Cs adatom on free-standing graphene with a tetravacancy (one C and its three nearest neighbours removed), at the saddle point for penetration through the sheet | r2SCAN+rVV10 (remark: the spin state depends on the k-mesh) | Hirshfeld spin population of Cs, N↑ − N↓: 0.00 μB | total magnetization: 0 μB
single Cs atom on freestanding monolayer 1H-MoS2 with an O_S substitutional defect in the upper face, adsorption site on approach from below | r2SCAN+rVV10 (remark: the spin state depends on the k-mesh) | Hirshfeld spin population of Cs, N↑ − N↓: 0.00 μB | total magnetization: 1 μB